1. Mo(110)-(2×1)-O (θ = 1/2, 3-fold hollow sites), surface Mo atom (bonded to 2 O and 10 Mo, and to N of the adsorbate; 1.1 Å below the adsorbate-free surface's top heavy atom) beside reacted imidazole (split into C3H3N2 (on Mo) and H (on Mo)), adsorbate coverage of 0.89 per nm²: PBEsol ΔSCF on r²SCAN+rVV10 geometries (remark: its lab check passed, but had no case like this; other products may be lower) Fermi-referenced Mo 3d5/2 XPS binding energy calibrated to a single measured peak 228.34 eV, XPS chemical shift of Mo 3d5/2 from the substrate component 0.44 eV
2. amorphous Al2O3 sandwiched between two Mo(110) electrodes, Mo atom (bonded to 2 O at 2.11 to 2.19 Å and 7 Mo at 2.68 to 3.18 Å; in the electrode's outer plane) in a stack: LAK ΔSCF on r²SCAN geometries (remark: atoms' shifts narrowly missed their lab check; one small model of the interface; the stack has a lower, rebuilt form) XPS binding energy of Mo 3d5/2 with respect to the Fermi level, calibrated to a single experimental line 228.27 eV, shift in Mo 3d binding energy from its average over the electrode's interior molybdenum atoms 0.15 eV